(100)-oriented tetragonal Li₂InSbSe₄ surface (space group No. 119), film thickness 5.6 Å
functional: DFT-LDA
IP: 5.12 eV

NaLi4NBr2 (space group R-3m), (11-20) surface, 5.7 Å film
functional: r2SCAN meta-GGA
IP: 3.43 eV

BaVS3 (space group C2221), (110) surface, 11.4 Å film
functional: HSE06 hybrid DFT
remark: doubtful: the result may have an error that comes from the set-up or the analysis
IP: 4.81 eV

monoclinic Ti₂Sn₃S₄Se₆ (space group No. 8), 2D sheet, 2-layer
functional: rVV10
remark: doubtful
IP: 5.99 eV

(100)-oriented tetragonal Rb₂NbO₃F surface (space group No. 107), film thickness 4.0 Å
functional: r2SCAN meta-GGA
IP: 4.69 eV

(001)-oriented monoclinic GeO₂ surface (space group No. 12), film thickness 15.1 Å
functional: SOGGA
IP: 8.13 eV

PtTeCl₂, 2D sheet
functional: HSE06 hybrid DFT
IP: 7.38 eV

(112̄0)-oriented trigonal BaSbAsO₆ surface (space group No. 149), film thickness 10.3 Å
functional: r2SCAN meta-GGA
IP: 7.24 eV

(010)-oriented orthorhombic LiMgInO₃ surface (space group No. 44), film thickness 10.7 Å
functional: HSE06 hybrid DFT
IP: 6.26 eV

(112̄0)-oriented trigonal SrAlSiH surface (space group No. 156), film thickness 8.4 Å
functional: HSE06 hybrid DFT
IP: 4.31 eV

(100)-oriented tetragonal Pb₃SnSe₄ surface (space group No. 139), film thickness 9.1 Å
functional: GGA-PBEsol
IP: 4.15 eV

(112̄0)-oriented trigonal LaAuZnAs₂ surface (space group No. 156), film thickness 4.3 Å
functional: vdW-DF2
IP: 4.18 eV

(112̄0)-oriented rhombohedral CdZn₂S₂Se surface (space group No. 160), film thickness 5.9 Å
functional: MVS
IP: 6.43 eV

(110)-oriented cubic Cs₂SeCl₆ surface (space group No. 225), film thickness 14.5 Å
functional: DFT-LDA
IP: 6.96 eV

(100)-oriented orthorhombic CsRb₂MgBr₅ surface (space group No. 71), film thickness 7.9 Å
functional: r2SCAN meta-GGA
IP: 5.33 eV

(010)-oriented monoclinic RuP₄ surface, film thickness 7.0 Å
functional: EV93
IP: 4.78 eV